Task: estimate the r2SCAN+rVV10 result for Pm-3m Ti3AlC(100) on Fm-3m TaN(100).
Answer: interfacial work of separation 3.04 J/m2, shortest nearest-neighbor distance across the interface 2.11 Å and ΔΦ (film relative to the substrate) 1.26 eV

Q: What does r2SCAN+rVV10 give for P4/mmm TiAlN2(001) [rock salt (100)] on Cmcm CrB(010)?
A: The interfacial work of separation is 6.70 J/m2, the shortest nearest-neighbor distance across the interface is 2.02 Å and the ΔΦ (film relative to the substrate) is -2.64 eV.